First-principles data

Compound  System  Method  Remark  Mo 3d5/2 core-level binding energy relative to EF (calibrated against one experimental peak) [eV]  Mo 3d5/2 chemical shift referenced to the substrate's own Mo 3d5/2 line [eV]
bare Mo(110) slab  surface Mo atom (bonded to H and 10 Mo, and to Si of the adsorbate; level with the adsorbate-free surface's top heavy atom; one of 2 alike) beside reacted SiH3 (split into SiH (on Mo) and 2 × H (on Mo)), areal coverage of 0.89 per square nanometer  RPBE ΔSCF on r²SCAN+rVV10 geometries  its lab check passed, but had no case like this; other products may be lower  227.68  -0.21